When the etch step *RuF3 + *F → RuF4(g) (the Ru is an adatom, and takes F from the terrace) on F-covered Ru(0001) (1.0 F atoms per nm² on the terrace) (cell area 1.01 nm²) is calculated with r²SCAN+rVV10 (remark: not checked against measurements; the open-shell product is less sure), the net reaction energy after product desorption is 4.55 eV.
When ion-pair production in the gas phase (e + BCl<sub>2</sub>(NH<sub>2</sub>) → BCl<sub>2</sub>⁺ + NH<sub>2</sub>⁻ + e) is calculated with B2GP-PLYP-D3(BJ)//ωB97X-D3(BJ) (remark: not checked against measurements), the reaction threshold energy from thermochemistry at 0 K is 12.38 eV.
When an In atom (neighbours O at 2.08, 2.10, 2.13, 2.17 and 2.21 Å; nearest metal In at 3.23 Å; 4.84 Å from the defect) at an O vacancy (charge +1; the missing O was bonded to 2 In and 1 Zn; nearest metals In at 2.0 Å, Zn at 2.1 Å, In at 2.3 Å, In at 3.1 Å and Zn at 3.8 Å) in amorphous In-Zn oxide (In:Zn = 1:1) is calculated with LAK on r²SCAN geometries (remark: a learned potential made the glass; it may ionize in a larger cell; this form is never the stable one in HSE06), the N<sub>s</sub>↑ − N<sub>s</sub>↓ in the atom's PAW sphere is 0.002 electrons, the n<sub>p</sub>↑ − n<sub>p</sub>↓ within the atomic PAW sphere is 0.001 electrons and the l = 2 spin population in the atom's PAW augmentation sphere is 0.001 electrons.
We ran rev-vdW-DF2 on the band of the O-H stretch of OH bonded to Hf (the 3rd highest in wavenumber of 3 such; one mode per cell) at the reacting site before the step Hf-O-H* + HfCl4 → Hf-O-HfCl3* + HCl (earlier: HfCl4 binds at O-H and loses Cl as HCl, then H2O replaces the grafted group's Cl with OH, releasing HCl (three times)) on SiO<sub>2</sub>(101) (α-cristobalite, 4.9 single silanols/nm²) (simulation cell of 1.6 nm²) (remark: such values missed their lab check in r2SCAN+rVV10) and found that its harmonic normal-mode frequency is 3683 cm-1.